The band of the symmetric C-H stretch of CH3 bonded to N (the higher in wavenumber of 2 such; one mode per cell) at the reacting site after the step Hf(NEtMe)4 → Hf(NEtMe)3* + NEtMe* on bare p(2x2) Si(100) slab with buckled Si–Si dimers (A_cell = 1.2 nm²) was studied in DFT-PBEsol (remark: not checked against measurements; the product may have lower forms; rough, from few k-points), where its infrared intensity (per cell, summed over both in-plane directions) equals 73 km/mol.
Within DFT-r2SCAN, vacancy-assisted Si migration in Re (P6_3/mmc) (occupying the Re lattice site, associated with a missing Re atom) is found to have a Bader charge of Si (in the lowest state) of -0.06 e, a magnetic moment of Si (in the lowest state) of 0.0 μB, a relaxation volume (in the lowest state) of -6.3 Å³ and a shortest Si-Re distance (in the lowest state) of 2.68 Å.
Within LAK on r2SCAN geometries, an O atom (bonded to 1 In, 2 Ga and 1 Zn; 3.07 Å from the defect) at interstitial H (charge +1; as a hydroxyl; nearest metals Zn at 2.4 Å, Ga at 2.6 Å, Ga at 2.6 Å, In at 3.1 Å and Zn at 3.2 Å) in low-density a-InGaZnO4 (ρ = 5.53 g/cm³) (remark: such values missed their lab check; a learned potential made the glass) is found to have a quadrupole coupling C_Q of ¹⁷O of -2.79 MHz.
The reaction Hf* + 4 Cl* + 3 CH3OH(g) → Hf vacancy + HfCl(OCH3)3(g) + 3 HCl(g) at a top Hf atom (originally bonded to 4 O and 3 Cl) on chlorinated m-HfO2(-111), Cl areal density 9.2 × 10¹⁴ cm⁻² (A = 1.31 nm² per surface cell) was studied in RPBE//r2SCAN+rVV10 (remark: r2SCAN+rVV10 missed its lab check on which materials etch; includes the strain of a crowded layer; may include a rearrangement of the surface), where its overall reaction energy per atom removed equals -1.76 eV.
One impact of a neutral 4 eV Xe atom on clean Pt(111) surface (polar angle of incidence 45°, impact parameters of 0.70 Å and 1.57 Å with respect to two first-layer Pt atoms, surface temperature 0 K) was studied in r2SCAN molecular dynamics (remark: not checked against measurements; one trajectory, not a mean), where its kinetic energy of the reflected Xe equals 2.32 eV, its share of its energy that the reflected Xe keeps equals 58.0 %, its exit angle of the reflected Xe (from the normal) equals 46 degrees and its scattering angle of the reflected Xe (from its incident direction) equals 89 degrees.
The C-Ge pair (C_O–Ge_Al) in alpha-Al2O3 (R-3c) (charge -1, C1 symmetry, local vibrational mode: the 2nd highest of 2) was studied in DFT-r2SCAN (remark: its lab check passed, but had no case like this), where its harmonic wavenumber equals 955 cm-1 and its harmonic wavenumber (¹³C in place of ¹²C at the defect's C) equals 927 cm-1.
Within HSE06 on r2SCAN geometries, an O atom (bonded to 2 In, 1 Ga and 1 Zn; 3.56 Å from the defect) at an O vacancy (charge 0; the missing O was bonded to 2 In and 1 Zn; nearest metals In at 1.3 Å, In at 2.2 Å, Zn at 2.8 Å, Ga at 3.2 Å and In at 3.5 Å) in amorphous In-Ga-Zn oxide (In:Ga:Zn = 3:1:1) (remark: such values missed their lab check; a learned potential made the glass; includes a lasting rearrangement of the glass) is found to have a quadrupole coupling C_Q of ¹⁷O of -4.24 MHz.
Within r2SCAN+rVV10, a parallel bilayer of MoSi2N4 sliding from AbBcBbA BcCaCcB to AbBcBbA CaAbAaC stacking (sites lettered from the bottom, anions in capitals) (remark: not checked against measurements) is found to have a 2D elastic constant C11 of one layer of 579.1 N/m and a 2D elastic constant C12 of one layer of 167.3 N/m.
Within PBE0-D3(BJ), the gas-phase reaction MoF → Mo + F is found to have a bond dissociation enthalpy at 298 K of 454.0 kJ/mol and a reaction entropy at 298 K and 1 bar of 93 J/(mol K).
Within transition-state theory on rev-vdW-DF2//r2SCAN+rVV10, the reaction C2H5O* + H2O → EtOH + OH* at a full inhibitor layer of ethanol (bound by EtOH → C2H5O* + ½ H2; 5.9 per nm²) on bare Mo(110) (1.54 nm² cell, gas at 10 Pa) (remark: r2SCAN+rVV10 missed its lab check on layers' densities and losses; the reference surface relaxed to a lower form) is found to have a Arrhenius activation energy of desorption of the gaseous product (250 °C) of 0.70 eV and a log10 of the rate constant of desorption of the gaseous product in s⁻¹ (250 °C) of 11.1.
substitutional Hf_Zr defect at the (100) 180° domain wall of Pca2_1 ZrO2 (tetragonal order parameter of equal sign on both sides, polar layers in registry, charge q = 0, defect at (0, 0, 0) referred to the nonpolar parent cell, 51 Å² of wall per defect) was studied in PBEsol on r2SCAN+rVV10 geometries (remark: not checked against measurements), where its size of its energy difference between the two domains equals 0.001 eV.
charge-compensated Er-doped tetragonal Hf0.5Zr0.5O2 (P42/nmc) with Er on 6.25% of cation sites and vacancies on 1.56% of O sites (on a (001) polar-phase template at 0% epitaxial strain, in its own energetically favored orientation, one Hf15Zr15Er2O63 quasirandom configuration) was studied in DFT (LDA) (remark: the same calculation in r2SCAN+rVV10 missed its lab check; the tetragonal cell is distorted, and is tetragonal only on average; linear only in small fields), where its mean static permittivity (at fixed strain) equals 35.8, its static permittivity normal to the film (at fixed strain, with its fourfold axis in the film's plane) equals 39.8, its lowest principal static permittivity (at fixed strain) equals 21.9, its middle principal static permittivity (at fixed strain) equals 36.7 and its highest principal static permittivity (at fixed strain) equals 49.0.
InCl3 adsorbate on a clean RuAl(110) substrate (coverage 1.00 per nm², reacted: split into InCl (on Ru) and 2 × Cl (on Al and Ru), 2 In-Cl bonds opened) was studied in r2SCAN+rVV10, where its nonlocal dispersion term of the adsorption energy equals -0.63 eV.
Within r2SCAN+rVV10, the reaction Ta(NMe2)5 → C10H29N5Ta* + H* (by C-H scission, with the H going to the surface's N; Ta(NMe2)5 = pentakis(dimethylamido)tantalum) on TiN (100), bare (slab cell with a surface area of 1.16 nm²) is found to have a length of the new H-N bond in the product of 1.03 Å.
gadolinium-doped HfO2 in the polar Pca2_1 phase, Gd on 6.25% of cation sites with compensating V_O on 1.56% of O sites (zero external stress, single Hf30Gd2O63 SQS cell, concerted ferroelectric switching via tetragonal geometry) was studied in r2SCAN+rVV10 (remark: the tetragonal structure is distorted; 4f levels left out), where its volume per cation site (at the transition state) equals 33.62 Å³ and its calculated band gap (at the transition state) equals 4.30 eV.
Within HSE06 on r2SCAN geometries, a Zn atom (with a share of the trapped electrons; neighbours O at 1.92, 1.94 and 1.98 Å; nearest metal Zn at 2.69 Å; 2.18 Å from the defect) at an O vacancy (charge 0; the missing O was bonded to 3 In and 2 Zn; nearest metals In at 1.5 Å, Zn at 2.2 Å, Zn at 2.3 Å, In at 2.6 Å and In at 2.6 Å) in a-In-Zn-O (cation ratio In:Zn = 1:5) (remark: such values missed their lab check; a learned potential made the glass; the sign means little, as η is near 1) is found to have a quadrupole coupling C_Q of ⁶⁷Zn of 16.7 MHz and a field-gradient asymmetry η of 0.94.
A surface Al atom (bonded to 8 Al, and to O of the adsorbate; 0.2 Å above the adsorbate-free surface's top heavy atom) beside the adsorbed product of the step MoO2Cl2 → MoO2Cl* + Cl* on clean Al(111) surface (at a coverage of 0.91/nm²) was studied in r2SCAN ΔSCF on r2SCAN+rVV10 geometries (remark: its lab check passed, but had no case like this; not fully relaxed in its magnetic state; the product may have lower forms), where its core-level Al 2p3/2 binding energy (from the Fermi level, calibrated to one measured line) equals 72.89 eV, its core-level Al 2p3/2 binding-energy shift (relative to the substrate's own line) equals 0.24 eV, its initial-state part of the Al 2p3/2 shift (relative to the substrate's own line) equals 0.05 eV and its final-state (screening) part of the Al 2p3/2 shift (relative to the substrate's own line) equals 0.19 eV.
Within rev-vdW-DF2 on r2SCAN+rVV10 geometries, the reaction Y-O + HF → Y-F + H-O of one molecule with one Y-O bond in amorphous Y2O3 (lowest found in a search over such bonds) (remark: the same calculation in r2SCAN+rVV10 missed its lab check on reaction energies; a learned potential made the glass; the search is unsure in glasses with a metal; the attacked bond doesn't fully break) is found to have a reaction energy (from the free gas and the empty glass, negative if favourable) of -2.23 eV.
the reaction Rh(CH3C(O)CHC(CH2)O)(acac)2* → Rh(acac)2* + CH3C(O)CHC(CH2)O* on Rh(111) (acac: acetylacetonate) was studied in r2SCAN+rVV10//rev-vdW-DF2 (remark: this method puts whole depositions too far uphill; the slab's lower magnetic state isn't used), where its reaction energy (each species adsorbed separately) equals -0.40 eV.
hydrogen interstitial defect in a-Ga-Zn-O, Ga/Zn = 2/1 (168-atom supercell, sample 7) was studied in r2SCAN + transition-state theory (remark: a learned potential made the glass; not checked against measurements), where its ratio of the proton's diffusivity to the deuteron's (at 100 °C) equals 5.3, its ratio of the proton's diffusivity to the deuteron's (at 200 °C) equals 3.0, its ratio of the proton's diffusivity to the deuteron's (at 300 °C) equals 2.3 and its ratio of the proton's diffusivity to the deuteron's (at 400 °C) equals 1.9.
Within PBEsol (partly with r2SCAN force constants) + T-matrix and Boltzmann transport, interstitial H (H_i) in MgO (charge state +1, free-carrier scattering neglected, defect concentration 1 × 10²⁰ cm⁻³, T = 300 K, RTA) (remark: the same calculation in r2SCAN missed its lab check on dopants that give free carriers; the defect's scattering is probably a little low) is found to have a phonon frequency (below which 50% of the heat is carried) of 6.2 THz and a phonon mean free path (below which 50% of the heat is carried) of 25 nm.
dissociation of adsorbed HN(CH3)2 into N(CH3)2* and H* on Si-terminated Mo3Si(110) was studied in optB88-vdW//rev-vdW-DF2 (remark: not checked against measurements), where its reaction energy (each species adsorbed separately) equals 0.28 eV.
Within ωB97M-V//ωB97X-D3(BJ), the decomposition of gaseous CH2FBr⁻ (loosely associated fragments) into neutral CHFBr and the H⁻ anion (remark: not checked against measurements) is found to have a dissociation energy at 0 K of 4.10 eV.
A Zn atom (bonded to 4 O; 3.68 Å from the defect) at an O vacancy holding one H (charge +1; as H on metal; the missing O was bonded to 3 In; nearest metals In at 1.8 Å, In at 2.1 Å, In at 3.5 Å, In at 3.6 Å and In at 3.6 Å) in a-In-Zn-O (cation ratio In:Zn = 2:1) was studied in DFT-r2SCAN (remark: not checked against measurements; a learned potential made the glass; includes a lasting rearrangement of the glass; without the cell's charged background, about 0.2 eV higher per unit of positive charge; with the core hole its sign may differ), where its initial-state Zn 1s binding-energy shift (relative to its element's mean in the defect-free film) equals 0.29 eV and its initial-state Zn 1s binding-energy shift (relative to the same atom without the defect) equals 0.19 eV.